Within r2SCAN+rVV10, the reaction O-[C3H9Si]* + Si2Cl6 → O-Si(SiCl3)Cl2* + [C3H9Si]Cl at a full inhibitor layer of (dimethylamino)trimethylsilane (bound by SiMe3(NMe2) + H* → SiC3H9* + C2H7N; 2.8 per nm²) on amorphous SiO₂ film surface with an areal OH density of 4.1/nm² (1.45 nm² cell) (remark: an unconfirmed saddle; one patch of a glass that a learned potential made; the slab has a lower form) is found to have a reacting Si-Cl distance at the transition state (shorter of two) of 2.26 Å, a reacting Si-Cl distance at the transition state (longer of two) of 2.71 Å, a reacting Si-O distance at the transition state (shorter of two) of 1.71 Å and a reacting Si-O distance at the transition state (longer of two) of 2.38 Å.